Formula	System	Theory	Remark	Result
AlMe2(OiPr) adsorbed on bare α-quartz SiO2(0001), closed by siloxane bridges	coverage 0.70 per nm², intact	HSE06-D3//r2SCAN+rVV10	not checked against measurements; counts from the monomer, though the vapour can be largely dimers	adsorption energy (negative if bound) -1.13 eV
CF2 adsorption on Si(100)-2×1 with a single Cl on each atom of every dimer	coverage 0.85 per nm², intact	RPBE-D3//r2SCAN+rVV10	not checked against measurements; at best metastable, as a reacted form is lower in r2SCAN+rVV10	adsorption energy (negative if bound) -0.08 eV
CoCp2 adsorbed on hydroxylated monoclinic HfO2(-111), with 2.3 terminal OH and 2.3 bridging OH per nm²	coverage 0.76 per nm², intact	rev-vdW-DF2//r2SCAN+rVV10	not checked against measurements	adsorption energy (negative if bound) -0.80 eV
Al(iPr-amd)(C2H5)2 on the Al/Ni-terminated NiAl(110) surface	iPr-amd: N,N'-diisopropylacetamidinate	RPBE//rev-vdW-DF2	the same calculation in rev-vdW-DF2 missed its lab check	adsorption energy (negative if bound) 0.42 eV; formation energy (against Al(s), CH4(g), NH3(g) and H2(g)) 10.99 eV